First-principles data

V_Mo in the near-interface region of amorphous SiO₂ on a MoS₂ monolayer (3.1 Å inside the 1L-MoS₂ from interface 1, site with 6 bonds to S) was studied in HSE06+D3(BJ) (remark: one site in one model; includes a wider rearrangement of the stack; the carrier is trapped on other atoms nearby; a broken-symmetry spin state; this method missed its lab check), where its vertical level for charge -1 → -2 above the VBM of monolayer MoS₂ equals 2.08 eV, its relaxation energy after the vertical transition from charge -1 to -2 equals 0.75 eV, its vertical level for charge -2 → -1 above the VBM of monolayer MoS₂ equals 1.38 eV and its mass-weighted structural difference between the equilibrium geometries in charge states -1 and -2 equals 8.2 amu^½ Å.
A complex of an Al atom occupying a Ga lattice site and a Fe atom occupying a Ga lattice site (Al_Ga–Fe_Ga) in wurtzite gallium nitride (charge 0, spin 5/2, about C1 symmetry, nucleus: Ga with 4 N at 1.94 to 1.95 Å, 3.18 Å from the atom with the most spin, the higher in isotropic coupling's size of 2 such) was studied in HSE06 (remark: the isotropic part lacks core polarization), where its ⁶⁹Ga A-tensor eigenvalue of least magnitude equals 5.22 MHz, its intermediate-magnitude principal value of the ⁶⁹Ga hyperfine tensor equals 6.01 MHz and its largest-magnitude principal value of the ⁶⁹Ga hyperfine tensor equals 8.41 MHz.
An O atom (bonded to 3 In at 2.06 to 2.26 Å) in amorphous indium gallium zinc oxide with an atomic ratio of In:Ga:Zn = 3:2:1 (melt-quench model no. 8, without defects) was studied in r2SCAN with semicore states (remark: such values missed their lab check; a learned potential made the glass; the sign means little, as η is near 1), where its ¹⁷O quadrupole coupling C_Q (eQV_zz/h) equals -5.14 MHz.
the reaction Co(CH2CHCH2)(CO)3* + H* → Co(CO)3* + CH3CHCH2* on Co/Si-terminated CoSi(100) precovered with 15.4 H per nm² (1.56 nm² cell) was studied in RPBE//rev-vdW-DF2 (remark: the clean surface's value is doubtful; the barrier may be too low, as DFT didn't follow the whole path; only an estimate, as no saddle converged; the clean surface's cell may differ in width; further bonds break past the saddle; it binds differently on the clean surface), where its ΔETS relative to the clean surface (gas-phase reference for both) equals 1.59 eV.
Within HSE06 on HSE06+D3(BJ) geometries, an O atom (bonded to 2 Al at 1.83 to 1.92 Å with an angle of 114°; 0.0 Å from the defect's centre; 1.7 Å into the amorphous Al2O3 from the interface) at an O dangling bond (backed by two Al) (charge 0; spin moment 1 μB; 1.7 Å into the amorphous Al2O3 from the interface) in a stack of single-layer MoS₂ with an amorphous Al₂O₃ overlayer (remark: one small model of the interface) is found to have an O IAO charge (ground state) of -0.46 e.
a single Co atom adsorbed on a pseudomorphic Ag bilayer on Mo(110) was studied in transition-state theory on PBEsol with r2SCAN+rVV10's prefactor (remark: not checked against measurements; probably depends on the cell's size; the added element's arrangement is assumed), where its per-path rate constant for hopping in the lowest-barrier direction at 25 °C equals 1.6e+06 s⁻¹, its per-path rate constant for hopping in the lowest-barrier direction at 100 °C equals 3e+07 s⁻¹, its per-path rate constant for hopping in the lowest-barrier direction at 250 °C equals 8.4e+08 s⁻¹ and its per-path rate constant for hopping in the lowest-barrier direction at 400 °C equals 5.3e+09 s⁻¹.
Hf₀.₇₅Zr₀.₂₅O₂ (Pca2₁) doped with Si at 6.25% of the cation sublattice (cell and ions relaxed to zero stress, single Hf₂₃Zr₇Si₂O₆₄ SQS cell, single-domain state, 1 along the long axis, 3 along P measured from the fluorite phase) was studied in r2SCAN+rVV10 (remark: not checked against measurements), where its d33,f piezo coefficient of a clamped thin film (c-axis direction) equals -5.59 pm/V.
The band of the O-H stretch of weakly hydrogen-bonded OH bonded to three La (2 modes per cell) at the reacting site after the step O-H* + MoO2Cl2 → O-MoO2Cl* + HCl on (0001)-oriented hexagonal La₂O₃ with a hydroxylated surface (OH coverage: 10.0 nm⁻²) (lateral cell size 1.2 nm²) was studied in PBEsol (remark: not checked against measurements; one of several forms of this termination; the product may have lower forms; rough, from few k-points), where its infrared intensity per cell, sum of the two in-plane polarizations equals 250 km/mol.
A complex of a Hf atom occupying a Si lattice site and a N atom occupying an O lattice site (Hf_Si–N_O) in α-quartz silica (charge +2, spin 1/2, about C1 symmetry, nucleus: Hf with 5 O at 1.87 to 2.47 Å and 1 N at 2.15 Å, part of the defect, 2.15 Å from the atom with the most spin) was studied in r2SCAN on HSE06 geometries, where its Voronoi spin population of the atom equals 0.004 electrons.
Within r2SCAN, oxygen vacancy near the interface of (110)-oriented GaAs with HfO₂ (4.2 Å into the amorphous HfO2 from interface 1, the upper (110) face of GaAs against HfO2, at a site bonded to 4 Hf, Fermi level at the VBM of GaAs, against O2 molecules) (remark: one site in one model; the defect moves or rebonds away from this site; a lower structure may be missing; not checked against measurements) is found to have an E_f (q = +2) of 4.16 eV.
Cu on Al's site in GaAl3P4 in P-43m (an ordered alloy) was studied in r2SCAN with HSE06 band edges (remark: this method missed its lab check), where its highest stable charge state equals 1 e and its lowest stable charge state equals -2 e.
Si₃H₈* splitting into SiH₃SiH₂* and SiH₃* on the (112) facet of tetragonal MoSi₂, Si-terminated, with 6.5 Br per nm² preadsorbed (simulation cell of 1.24 nm² in the surface plane) was studied in rev-vdW-DF2 (remark: this method missed its lab check on clean surfaces' barriers; the surface itself rearranges; the layer rearranges into a higher form than its reference, and a lower one may exist; the layer has a lower arrangement that the search missed; the barrier may be too high, as the path starts above the reactants' lowest state), where its reverse barrier referenced to the products adsorbed separately equals 1.68 eV.